Calculated properties

1. Ir(C2H4)2Cp adsorbed on Ir(211) precovered with 7.7 CO per nm², in-plane cell area 1.82 nm²: rev-vdW-DF2 (remark: this method missed its lab check on clean surfaces) formation energy (against Ir(C2H4)2Cp(g)) -1.72 eV
2. CHOH on O/Ru(10-15) at an O precoverage of 8.9 atoms/nm², in-plane cell area 1.35 nm²: r2SCAN+rVV10//rev-vdW-DF2 (remark: the same calculation in rev-vdW-DF2 missed its lab check on clean surfaces; the search may have missed a lower arrangement of the layer) formation energy E_f with respect to gaseous CH₄, H₂O and H₂ 1.40 eV, change in E_ads with respect to the pristine surface (positive = less strongly bound) 0.49 eV
3. Rh(CH₃C(O)CHC(CH₂)O)(C₂H₄)₂ on Rh(100): r2SCAN+rVV10//rev-vdW-DF2 (remark: the same calculation in rev-vdW-DF2 missed its lab check; some starts fell apart, so it may be short-lived) ΔE_form (ref. Rh(s), CH₄(g), H₂O(g), H₂(g)) 7.44 eV
4. AlClI3 adsorbed on Al-terminated NiAl(100): r2SCAN+rVV10//rev-vdW-DF2 (remark: the same calculation in rev-vdW-DF2 missed its lab check; an adsorbate has partly split; some starts fell apart, so it may be short-lived) ΔE_form (ref. Al(s), HCl(g), HI(g), H₂(g)) -8.28 eV